crystal & case & theory & remark & result \\
\hline
Zr–O bond cleavage in Zr(OH)$_3$-OZr(OH)$_3$ (a cluster model of ZrO$_2$) by HF in aqueous solution & 6 further explicit waters, etchant at 1 mol/L, a path on which the metal first binds the new group & ωB97M-V/SMD//B3LYP-D4 & this method missed its lab check; includes the metal's uptake of water; the metal may hold too few waters; forms with a further bridge, which can be much lower, were left out & E$_{el}$(reactant complex) − E$_{el}$(separated reactants) -202.3 kJ/mol; E$_{el}$(TS1, Zr-F formation) − E$_{el}$(separated reactants) -173.2 kJ/mol; electronic energy of INT1 (scissile bond intact, new group other than water bound to the metal) relative to the isolated reactants -225.4 kJ/mol; electronic energy of the second saddle point (2 H transferred) relative to the separated-reactant asymptote -189.6 kJ/mol; electronic energy ΔE of intermediate 2 measured from the isolated reactants, with the bond retained and a new non-aqua ligand on the metal -227.1 kJ/mol; ΔE‡ of TS3 for 2 H transfers, measured from the separated reactants -175.8 kJ/mol \\
monoclinic ZrO$_2$ & complex of a niobium-for-zirconium substitution and a lanthanum-for-zirconium substitution, charge +1, spin 1/2, about C1 symmetry, nucleus: O with 2 Zr at 2.06 to 2.11 Å, 1 O at 2.10 Å and 1 La at 2.36 Å, 2.1 Å from the atom with the most spin & HSE06 & a lower, rearranged state exists & isotropic part of the ¹⁷O hyperfine tensor -59.2 MHz; uniaxial hyperfine constant b of the oxygen-17 nucleus (A∥ = a + 2b) -77.3 MHz; ¹⁷O quadrupole coupling constant -7.68 MHz; nuclear quadrupole coupling asymmetry η 0.30; atomic spin population (Voronoi partitioning) 0.468 electrons; PAW-sphere s spin population of the atom 0.010 electrons \\
Te-I & nitrogen at an interstitial site & HSE06 & an unsure finite-size correction; a lower state may be missing; unreliable, as a larger cell changes the relaxation energy greatly; this method missed its lab check on levels & relaxation energy E$_{rel}$ (electron capture, initial charge 0) 0.48 eV \\
C interstitial near the SiO$_2$/4H-SiC(11-20) interface & 4.7 Å into the amorphous SiO2 from interface 1, bonded to 2 O + 1 Si at charge +2, bonded to 1 O + 2 Si at charge -2 & TASK & one site in one model; includes a wider rearrangement of the stack; the defect moves or rebonds away from this site; not converged with the cell's size; its depth differs with its charge; the same calculation in HSE06 missed its lab check & Hubbard U of the defect level, U_eff, with q = 0 as the middle charge state 2.69 eV \\